First-principles data

single-silanol-terminated (101) surface of α-cristobalite SiO₂ with a hydroxyl density of 4.9 nm⁻², etch step (*O)3SiF + SF4(g) → (*O)2SiF2 + *OSF3 (SF4 breaking the Si-O back bond), periodic slab with a lateral area of 1.63 nm² / r2SCAN+rVV10 (remark: charges from the smooth valence density) / partial charge (Bader) on the reacting silicon at the transition state: 3.26 e / partial charge (Bader) on the reacting oxygen at the transition state: -1.38 e / partial charge (Bader) on the reacting sulfur at the transition state: 2.53 e / partial charge (Bader) on the reacting fluorine at the transition state: -0.83 e